Simulation summary

When NbNa3O4 (Fmm2) is calculated with HSE06 hybrid DFT, the calculated minimum direct band gap is 5.81 eV.